Computed values

[DFT-r2SCAN] Sc3MgRh2 (P4/mmm), (101) slab, top layer Sc, then Rh: work function φ = 3.22 eV
[DFT-r2SCAN] Sc5Si3 (P6_3/mcm), (0001) slab, top layer half a plane of Sc, then Sc3Si3: work function φ = 2.66 eV
[DFT-r2SCAN] Sc3ZnN (Pm-3m), (100) surface, ending in Sc2N over ScZn: work function φ = 3.31 eV
[DFT-r2SCAN] DyMn12 (I-4m2), (101) slab, top layer Mn, then DyMn2: work function φ = 3.79 eV
[DFT-r2SCAN] half-Heusler ScNiBi (F-43m), (111) surface, ending in Bi over Ni: work function φ = 4.72 eV
[DFT-r2SCAN] Ba3Bi2O7 (I4/mmm), (103) slab, top layer O, then Ba and BiO: work function φ = 2.86 eV
[DFT-r2SCAN] Ca2MnAlO5 (Ima2), (110) surface, ending in Mn over CaO: work function φ = 3.03 eV
[DFT-r2SCAN] AuBe5-type ZrNi5 (F-43m), (100) slab, top layer 2 Ni, then Zr: work function φ = 4.57 eV
[r²SCAN+rVV10] Ba14Cu2In4N7 (P2/m), (012) slab, top layer Ba, then Ba, Ba and BaN: work function φ = 2.42 eV
[DFT-r2SCAN] ErCu4Au (F-43m), (100) slab, top layer half a plane of Cu, then Au: work function φ = 4.32 eV
[DFT-r2SCAN] C15 CaNi2 (Fd-3m), (111) slab, top layer Ni, then Ca: work function φ = 3.15 eV
[DFT-r2SCAN] EuPd2Sb2 (P4/nmm), (100) slab, top layer EuPd2Sb2, then EuPd2Sb2: work function φ = 4.15 eV
[DFT-r2SCAN] Bi2GaO5 (C2/c), (100) slab, top layer half a plane of O, then Bi: work function φ = 5.15 eV
[DFT-r2SCAN] GeP3 (R-3m), (0001) surface, ending in Ge over 3 P: work function φ = 5.09 eV
[DFT-r2SCAN] NbN (I4_1md), (101) slab, top layer N, then Nb: work function φ = 4.65 eV; vs experiment: NbN (phase not stated): work function 3.92 eV
[DFT-r2SCAN] NiB (I4_1/amd), (001) slab, top layer Ni, then B: work function φ = 5.15 eV